Simulation summary

| Crystal | System | Theory | Remark | NQCC C_Q for ¹⁷O [MHz] | η (EFG) |
|---|---|---|---|---|---|
| amorphous InGaZnO4 with a low mass density of 5.24 g cm⁻³ | O atom (bonded to 1 In, 1 Ga and 1 Zn; 2.92 Å from the defect) at an O vacancy holding two H (charge 0; as two H on metals; the missing O was bonded to 1 In, 1 Ga and 1 Zn; nearest metals Ga at 1.7 Å, Zn at 1.8 Å, In at 2.7 Å, Zn at 2.8 Å and In at 3.5 Å) | DFT (r2SCAN) | such values missed their lab check; a learned potential made the glass | 4.75 | 0.65 |